First-principles data

the reaction Hf(cyclo[CCHCHCHCH])Cp(NH)Cl* → Hf(cyclo[CCHCHCHCH])(NH)Cl* + (Cp)* on Hf/N-terminated HfN(100)
functional: harmonic transition-state theory on optB88-vdW//rev-vdW-DF2
remark: the same calculation in rev-vdW-DF2 missed its lab check on barriers
log10 k$_{fwd}$ (s⁻¹) at 200 °C: -2.0
log10 k$_{fwd}$ (s⁻¹) at 300 °C: 0.6
log10 k$_{fwd}$ (s⁻¹) at 400 °C: 2.4
log10(k$_{rev}$/s⁻¹) at 300 °C, per site at unit coverages: -3.1

reaction Rh(acac)(CO)$_{2}$* → Rh(CO)$_{2}$* + acac* on Rh(211) precovered with 5.6 CH$_{3}$ per nm², 1.78 nm² cell, acac: acetylacetonate
functional: harmonic transition-state theory on RPBE//rev-vdW-DF2
remark: may be too fast, as any rise to the separated fragments isn't counted; the reactant is unbound in this method, so this means little
log10 k$_{fwd}$ (s⁻¹) at 200 °C: 9.5
log10 k$_{fwd}$ (s⁻¹) at 300 °C: 10.0
log10 k$_{fwd}$ (s⁻¹) at 400 °C: 10.4

amorphous multicomponent oxide with In, Ga and Zn cations in a mole ratio of 1:2:1, Ga atom (bonded to 4 O; 3.06 Å from the defect) at an O vacancy holding two H (charge 0; as two H on metals; the missing O was bonded to 1 In, 1 Ga and 1 Zn; nearest metals Zn at 1.8 Å, Ga at 2.1 Å, In at 2.6 Å, Ga at 3.1 Å and Ga at 3.2 Å)
functional: HSE06 on r²SCAN geometries
remark: such values missed their lab check; a learned potential made the glass; the sign means little, as η is near 1
nuclear quadrupole coupling constant C_Q of ⁷¹Ga: 19.6 MHz

splitting of surface-bound SiH$_{3}$N(CH$_{3}$)$_{2}$ into surface-bound SiH$_{2}$N(CH$_{3}$)$_{2}$ and one hydrogen adatom on the molybdenum/silicon-terminated (110) face of tetragonal MoSi$_{2}$
functional: rev-vdW-DF2
remark: not checked against measurements
ΔE$_{r}$ (each adsorbed species calculated separately): -0.05 eV

aqueous [Rh(SO4)(H2O)5]⁺, octahedral, singlet, ligand bound by 1 sulfuryl O; ligand, in any protonation state: sulfate
functional: B3LYP-D4/C-PCM with no outer waters
highest normal-mode frequency (harmonic): 3773 1/cm

clean Al(111) single-crystal surface, ordered monolayer of the carboxylic acid C11H5F17O2 (R-COOH → RCOO* + ½ H2, R = 1H,1H,2H,2H-perfluorodecyl), surface density 2.42 molecules per nm², 1 in each cell
functional: rev-vdW-DF2
remark: not checked against measurements
work function of the unfunctionalized surface: 4.27 eV

CH$_{3}$/NbSi$_{2}$(10$\bar{1}$2) (Si-terminated, Si precoverage 11.7 nm⁻²), surface cell area 1.53 nm²
functional: rev-vdW-DF2
remark: this method missed its lab check on clean surfaces; the layer has a lower arrangement that the search missed
adsorption energy ΔE$_{ads}$ (exothermic negative): -2.87 eV
adsorption energy difference from the bare surface (positive if weaker): -0.32 eV

dissociation step *CHC → *CH + *C on the (0001) facet of Ti$_{5}$Si$_{3}$ terminated by both Si and Ti
functional: optB88-vdW//rev-vdW-DF2
remark: not checked against measurements; the program warned about an electronic state; an adsorbed atom has sunk below the surface
ΔE$_{r}$ (each adsorbed species calculated separately): -2.00 eV

TiSi$_{2}$(111) surface reaction SiH$_{3}$CH$_{3}$* → SiH$_{2}$CH$_{3}$* + H* (C54 structure, Si-terminated slab, 17.6 at./nm² of preadsorbed Ti), surface cell area 1.36 nm²
functional: optB88-vdW//rev-vdW-DF2
remark: not checked against measurements; the program warned about an electronic state; an adsorbed state may be short-lived; it may split as it lands
ΔE$_{r}$ (each adsorbed species calculated separately): -0.79 eV

Al$_{2}$O$_{3}$ (amorphous, 7.2 surface OH per nm²), Si atom (bonded to 3 O and C) of intact adsorbed SiPh(OMe)3, 0.45 nm⁻² coverage
functional: HSE06 ΔSCF on r²SCAN+rVV10 geometries
remark: not checked against measurements; one small patch, and a learned potential made the glass; the surface is metastable, as it has a lower form
core-level Si 2p3/2 binding-energy shift relative to Si bonded to 3 O and C in gaseous SiPh(OMe)3: 0.72 eV

Al-terminated θ-CuAl$_{2}$(001) precovered with 2.2 dmap per nm², with AlH(CH$_{3}$) adsorbed, 1.83 nm² cell, dmap: 1-dimethylamino-2-propoxide
functional: r²SCAN+rVV10//rev-vdW-DF2
remark: the same calculation in rev-vdW-DF2 missed its lab check on clean surfaces; the surface itself rearranges
formation energy with respect to solid Al and gas-phase CH$_{4}$: -0.14 eV

clean Ni(111) single-crystal surface, ordered monolayer of the thiol C11H24OS (R-SH → RS* + ½ H2, R = 11-hydroxyundecyl), surface density 3.85 molecules per nm², 1 in each cell
functional: BEEF-vdW on rev-vdW-DF2 geometries
remark: not checked against measurements
SAM formation energy per molecule vs the unfunctionalized surface and gas-phase precursor (negative if exothermic): -1.73 eV
work function of the unfunctionalized surface: 5.28 eV